Simulation summary

| Crystal | Space group | Functional | Magnetic moment per atom [μ_B/atom] | lab value |
|---|---|---|---|---|
| Sr4Ir6O19 | I23 | DFT (r2SCAN) | 0.0 | - |
| CoPt2Zn | Cmmm | DFT (r2SCAN) | 0.0 | - |
| V12Cr | R-3m | DFT (r2SCAN) | 0.0 | - |
| Y3RhO | Cmcm | DFT (r2SCAN) | 0.1 | - |
| LiNpF6 | Fm-3m | DFT (r2SCAN) | 0.2 | - |
| Ba5Gd8Zn4O21 | I4/m | DFT (r2SCAN) | 0.0 | - |
| filled skutterudite UFe4P12 | - | DFT (r2SCAN) | 0.1 | saturation moment per atom 0.112 μB (filled skutterudite, single crystal, 1.9 K, magnetisation reached at 3 T) |
| CaUNbO6 | P-31c | r2SCAN+U | 0.1 | - |
| Pu3As2N2 | C2/m | DFT (r2SCAN) | 0.0 | - |
| ScTi3S6 | P-1 | DFT (r2SCAN) | 0.0 | - |
| KPuO4 | C2/c | DFT (r2SCAN) | 0.0 | - |
| Ni3Co3S8 | R-3m | DFT (r2SCAN) | 0.0 | - |